r2SCAN+D3(BJ) gives a sheet of PdPtSTe (space group R3m) (1 layer) a mean density of states in a window of roughly ±0.2 eV centred on EF of 0.593 states/eV per atom.
r²SCAN gives a (111) thin film of CaF2 (about 13 Å thick, with chlorine in place of the outermost fluorine) an E_vac − E_CBM of 2.97 eV.
PBE gives ordered Al0.5In0.5N (space group Cm) a crystallographic density Dx of 5.406 g cm⁻³, an average distance from each atom to its closest neighbor of 1.970 angstrom, a unit cell dimension a of 5.803 angstrom, a b lattice parameter of 10.02 angstrom, a c lattice constant of 5.385 angstrom and a conventional unit cell angle β of 90.00 degrees.
PET-MAD-S 1.6 (machine-learned potential) predicts that a neutral V_Sc center in ScCu2N2I (space group P-6m2) (pure-element reservoirs, 24-atom supercell) has an energy of formation of 4.81 eV.